TiO2 (P3121), (10-11) surface, 3.9 Å film / r2SCAN (remark: doubtful) / mean distance to the closest neighbouring atom 1.866 angstrom / minimum nearest-neighbour distance 1.862 angstrom
HfZrTiN3 (Imm2), (010) surface, 4.4 Å film / PBEsol / N(E) within ~0.2 eV of EF 0.490 states/eV per atom
MoRuN2 (P63/mmc) / AM05 / N(E) within ~0.4 eV of EF 0.746 states/eV per atom
CsCl-type RuSc(110) surface, film 9.1 angstroms in thickness / LDA / N(E) within ~0.2 eV of EF 1.000 states/eV per atom
Ca2Ag7 (Cmcm) / PBE / a 9.553 angstrom / b-axis lattice constant 5.578 angstrom / c-axis length 14.26 angstrom / ρ 7.301 g cm⁻³ / mean distance to the closest neighbouring atom 2.902 angstrom / minimum nearest-neighbour distance 2.757 angstrom
Al2CS (R-3m), (11-20) surface, 8.0 Å film / PET-MAD-S 1.6 (machine-learned potential) / surface formation energy 1.75 J/m^2
GaIn₃S₆ (R3, no. 146), neutral Xeᵢ defect, calculated in a cell of 30 atoms / LDA (remark: doubtful: the cells may differ in a second way, such as a distortion that only some of them made, so their differences needn't come from the stated change) / theoretical maximum bandgap in the neighbourhood of the Fermi energy 0.322 eV / theoretical occupied-unoccupied gap 0.322 eV
MoSi4C5 (R3m) / PET-MAD-S 1.6 (machine-learned potential) / ΔHf -0.11 eV atom⁻¹
PbF₂ (lead fluoride) (Fm3̄m, no. 225), (111) slab, film 13.6 angstroms in thickness / PBEsol / ionization energy 6.56 eV
GaIn₃SbP₃ (R3m, no. 160), Cd_Ga defect, 1-in-4 replacement / r2SCAN / a 8.441 angstrom / c-axis length 10.39 angstrom / avg. dopant–NN distance (4 neighbors) 2.626 angstrom / relative change in volume per atom 1.097 %
WNb₃Si₈(010) surface (Immm, no. 71), film 4.1 angstroms in thickness / PBE / surface formation energy 2.00 J/m^2
SrHfSb2Te2 (Pmm2), P substituting for Te (13-fold site), under -0.75% of biaxial strain in the (100) plane (on the ordered crystal's own axes), 1 in 8 / PBEsol / theoretical occupied-unoccupied gap 0.000 eV
NiCoSi₄(101) surface (P4/mmm, no. 123), film 9.2 angstroms in thickness / PBEsol / surface formation energy 1.53 J/m^2
NiPdGeSi(010) surface (Pmc2₁, no. 26), film 6.1 angstroms in thickness / PBEsol / theoretical electronic band gap 0.00 eV
Ba2Sn (Pnma), (010) surface, 11.4 Å film / HSE03 / ionization energy 2.45 eV
2H-aluminum nitride(101̄0) surface, film 8.1 angstroms in thickness / PBEsol+D3(BJ) / ionization energy 5.68 eV; vs lab value: AlN (P63mc): ionisation energy 9.5 eV (air-exposed epitaxial film, unchanged after sputter and anneal, synchrotron ARUPS)
GeSe, sheet / HSE06@PBE / EA 3.21 eV
CdPbTe₂(112̄0) surface (R3̄m, no. 166), film 4.4 angstroms in thickness / SevenNet-0 (machine-learned potential) / surface formation energy 0.07 J/m^2
MoZrN₂(112̄0) surface (P6̄m2, no. 187), film 9.0 angstroms in thickness / LDA / theoretical electronic band gap 0.00 eV
tetragonal perovskite lead titanate, neutral Tiᵢ defect, calculated in a cell of 30 atoms / HSE06 / theoretical maximum bandgap in the neighbourhood of the Fermi energy 1.896 eV / theoretical occupied-unoccupied gap 0.703 eV
CdTeMoO₆ (P4̄2₁m, no. 113), sheet, 2-layer slab / r2SCAN+rVV10 / cleaving energy 0.56 J/m^2
WMoZr₂Te₁₆ (I422, no. 97) / PBEsol / ρ 7.201 g cm⁻³ / mean distance to the closest neighbouring atom 2.843 angstrom / a 9.153 angstrom / c-axis length 13.79 angstrom / average distance from W to its 8 nearest neighbors 2.833 angstrom / average distance from Mo to its 8 nearest neighbors 2.831 angstrom
Ge2SbAlTe5 (P3m1), neutral Te vacancy (next to 3 Ge and 3 Sb), 36-atom cell, from the pure elements / PET-OMat-S (machine-learned potential) (remark: doubtful: it includes the strain energy of another functional's geometry) / energy of formation 1.64 eV
WSBr (F4̄3m, no. 216), Re_W defect, 1-in-8 replacement / BLYP (remark: doubtful) / total magnetic moment per cell 0.430 μ_B / largest on-site spin moment 0.163 μ_B